Calculated properties

With PBE+D3(BJ), we obtain for hexagonal ordered W0.75Mo0.25S2 [P-6m2, No. 187] (+3% biaxial strain parallel to (0001)) a relative change in the (0001) interplanar spacing of -0.947 %. With rev-vdW-DF2, we obtain for hexagonal SeTeTi [P-6m2, No. 187] (-1.5% biaxial strain parallel to (0001)) a relative change in the (0001) interplanar spacing of 1.366 %. With PBE+D3(BJ), we obtain for hexagonal ReS4V [P-6m2, No. 187] (+3% biaxial strain parallel to (0001)) a relative change in the (0001) interplanar spacing of -0.610 %. Calculations on rhombohedral MgNiO2 [R-3m, No. 166] (-2.4% biaxial strain parallel to (0001)) with PBEsol yield a relative change in the (0001) interplanar spacing of 1.981 %. Calculations on trigonal As4Si3 [P31c, No. 159] (-2.4% biaxial strain parallel to (0001)) with PBEsol yield a relative change in the (0001) interplanar spacing of 1.374 %. With r2SCAN+D3(BJ), we obtain for HfTiS4 [P-3m1] (+1% biaxial strain in the (0001) plane) a relative change in the (0001) interplanar spacing of -0.438 %. With PBEsol, we obtain for rhombohedral Bi2FeO6Ru [R3, No. 146] (-1% biaxial strain parallel to (0001)) a relative change in the (0001) interplanar spacing of 1.905 %. Calculations on trigonal ordered W0.25Mo0.75S1.75Te0.25 [P3m1, No. 156] (-1% biaxial strain parallel to (0001)) with PBE+D3(BJ) yield a relative change in the (0001) interplanar spacing of 0.355 %. With PBEsol, we obtain for hexagonal Ge6Mn3Nb3Y [P6mm, No. 183] (+0.8% biaxial strain parallel to (0001)) a relative change in the (0001) interplanar spacing of -0.426 %. With PBE, we obtain for trigonal CoNi2Si6 [P-3m1, No. 164] (-0.75% biaxial strain parallel to (0001)) a relative change in the (0001) interplanar spacing of 0.428 %. Calculations on rhombohedral B6N5P [R3, No. 146] (-2.4% biaxial strain parallel to (0001)) with PBEsol yield a relative change in the (0001) interplanar spacing of 0.414 %. With PBE+D3(BJ), we obtain for trigonal ordered W0.5Mo0.5S1.5Te0.5 [P3m1, No. 156] (+1.5% biaxial strain parallel to (0001)) a relative change in the (0001) interplanar spacing of -0.658 %.